1. clean (101̄0) facet of GaN, etch step (*N)2(*NH)GaBr → the surface without it + GaBr(g) (GaBr leaving; once the site has reacted with 1 HBr), 0.99 nm² cell: rev-vdW-DF2//r2SCAN+rVV10 (remark: not checked against measurements) net energy change of the reaction ending in isolated products 5.95 eV, energy required to desorb the volatile reaction product 2.79 eV
2. Sc,F-codoped polar orthorhombic Hf₀.₅Zr₀.₅O₂ (Pca2₁) with Sc on 3.12% of cation sites and F on 1.56% of anion sites, stress-free, one quasi-random Zr16Hf15ScO63F cell: HSE06 mean static k value at fixed strain 22.4, κ along the long axis a (static, fixed strain) 19.5, εb at fixed strain (static) 24.1, clamped static relative permittivity along the polar axis c 23.7
3. clean Ge(001)-2×1, reaction PH2C(CH3)3(g) → PH2* + C(CH3)3* (dissociative adsorption; the two halves go to the two atoms of one dimer) at whichever two nearby dimer atoms give the lowest path (bare Ge and bare Ge), 2.56 nm² cell: r2SCAN+rVV10 ΔZPE_ads before reaction 0.03 eV, change in zero-point energy from the separated reactants to the product -0.02 eV
4. Mo₃Si (trimolybdenum silicide) in Pm3̄n, dissolved Be, rich limits set by the pure elements or spontaneous vacancies, ignoring other compounds: r2SCAN (remark: not checked against measurements) equilibrium activation energy for diffusion by the interstitial mechanism, relative to its most stable site (Mo-rich limit) 5.06 eV, equilibrium activation energy for diffusion by the interstitial mechanism, relative to its most stable site (Si-rich limit) 3.74 eV
5. amorphous InGaZnO_x (In/Ga/Zn molar ratio 1/4/1), In atom (bonded to 5 O; to 6 O without the defect; 2.52 Å from the defect) at an O vacancy holding one H (charge +1; as H on metal; the missing O was bonded to 1 In and 2 Ga; nearest metals Ga at 2.1 Å, In at 2.5 Å, Ga at 2.6 Å, Ga at 3.2 Å and Ga at 3.4 Å): HSE06 on r2SCAN geometries (remark: such values missed their lab check, which had only other elements; a learned potential made the glass) ¹¹⁵In nuclear quadrupole coupling constant (C_Q) 297 MHz
6. bare Al(111), ordered monolayer of the phosphonic acid C12H27O3P (R-PO(OH)2 → RPO3* + H2, R = dodecyl), 4.15 molecules per nm², 2 per cell: rev-vdW-DF2 (remark: this kind of calculation missed its lab check; such changes were mostly too negative; a thicker slab binds a little more weakly) work function difference (coated minus uncoated) -1.11 eV
7. initially bare TiN(100), after 5.6 exchanges per nm² of N for O, one impact of a neutral 25 eV Ar atom, incident along the normal, on a line that passes 1.02 Å from O at the top and 1.35 Å from Ti 0.2 Å below the top, slab at 0 K, depths below the host's highest atom, negative above it: r2SCAN molecular dynamics (remark: one trajectory, not a mean) distance of the incident particle from the nearest target atom 38.5 fs into the simulation 1.91 Å, distance of the incident particle from the nearest target atom 75.9 fs into the simulation 2.59 Å, distance of the incident particle from the nearest target atom 126.4 fs into the simulation 2.67 Å, distance of the incident particle from the nearest target atom 157.3 fs into the simulation 3.22 Å, distance of the incident particle from the nearest target atom 171.3 fs into the simulation 3.58 Å, distance of the incident particle from the nearest target atom 199.4 fs into the simulation 4.48 Å
8. the transition state of the gas-phase ligand exchange WOF4 + SiH2Cl2 → WH(O)F3 + SiHCl2F, singlet path: ωB97X-V absolute frequency of the imaginary mode 72 cm⁻¹, length of the extra tungsten-silicon bond connecting the two reaction partners 3.02 Å, MBO of the extra W–Si bond between the two reactants 0.18, Hirshfeld fragment charge (first reactant) 0.01 e
9. zinc-blende Si₀.₅Ge₀.₅, Re substituting for Si (Re_Si), an ordered alloy, charge +1, spin 1, about Td symmetry, nucleus: Re with 4 Ge at 2.46 Å, part of the defect and with the most spin: DD-PBE0 on HSE06 geometries atomic spin population (Voronoi partitioning) 1.656 electrons
10. adsorbate-free wurtzite-type ZnO(101̄0), surface O atom (bonded to 2 Zn, and to Mo of the adsorbate; 0.1 Å above the adsorbate-free surface's top heavy atom; one of 2 alike) beside reacted MoO2Cl2 (split into ClMoO2 (on O and Zn) and Cl (on Zn)), coverage 0.75 per nm²: HSE06 ΔSCF on r2SCAN+rVV10 geometries (remark: its lab check passed, but had no case like this; other products may be lower) EB(O 1s) (adsorbate-free surface E_vac = 0, calibrated to one experimental line) 535.37 eV, O 1s binding energy shift relative to the substrate peak 0.00 eV
11. Al(CH3CH(CH2)CH3)3 adsorbed on Al-terminated RuAl(100) precovered with 11.2 F per nm², 1.61 nm² cell: RPBE//rev-vdW-DF2 (remark: the same calculation in rev-vdW-DF2 missed its lab check on clean surfaces; the surface itself rearranges; an adsorbed state may be short-lived; only a state on top of the layer, and a chemisorbed one may have been missed; the search may have missed a lower arrangement of the layer) energy of adsorption (negative = exothermic) 0.44 eV
12. zinc-blende gallium arsenide, interstitial W atom (Wᵢ), charge +1, spin 1/2, about C3v symmetry, nucleus: As with 4 Ga at 2.46 to 2.50 Å and 1 W at 2.89 Å, 2.89 Å from the atom with the most spin, mean of 3 alike: HSE06 (remark: the isotropic part lacks core polarization; in a test radical the isotropic part was over 25% off the all-electron value) ⁷⁵As hyperfine principal component A1 (ordered by increasing magnitude) -4.81 MHz, principal HFCC A(⁷⁵As), intermediate in magnitude -7.56 MHz, arsenic-75 hyperfine tensor eigenvalue with the largest absolute value -15.5 MHz
13. α-cristobalite SiO2(101) with 4.9 single silanols per nm², reaction O-AlCl2* + N2H4 → O-AlCl(NHNH2)* + HCl (co-reactant's ligand exchange; following O-H* + AlCl3 → O-AlCl2* + HCl; the grafted Al is bonded to one O and one OH of the surface), 1.63 nm² cell: r2SCAN+rVV10 change in zero-point energy from isolated reactants to isolated products -0.09 eV
14. HfO₂ (polar orthorhombic Pca2₁) doped with Tb on 12.5% of the cation sublattice and charge-balanced by vacancies on 3.12% of O sites, stress-free, one quasi-random Hf28Tb4O62 cell, lowest unconstrained path found for polarization reversal in 32 formula units: HSE06 on r2SCAN+rVV10 geometries (remark: 4f levels left out) computed bandgap (at the transition state) 5.6 eV
15. gaseous AsO2I, name: iododioxoarsenic: binary-encounter-Bethe (BEB) theory on G0W0 levels//ωB97X-D3(BJ) (remark: not checked against measurements) 100 eV total electron ionisation (EI) cross-section 10.6 Å², 200 eV total electron ionisation (EI) cross-section 8.43 Å², 500 eV total electron ionisation (EI) cross-section 4.96 Å², 1000 eV total electron ionisation (EI) cross-section 3.01 Å²
16. bare AlN(10-10), surface Al atom (bonded to 3 N, and to F of the adsorbate; 0.1 Å above the adsorbate-free surface's top heavy atom; one of 2 alike) beside intact adsorbed BF3, coverage 1.08 per nm²: HSE06 ΔSCF on r2SCAN+rVV10 geometries (remark: its lab check passed, but had no case like this; at best metastable, as a reacted form is lower; a bond of the surface opens) Al 2p3/2 binding energy shift relative to the substrate peak 0.76 eV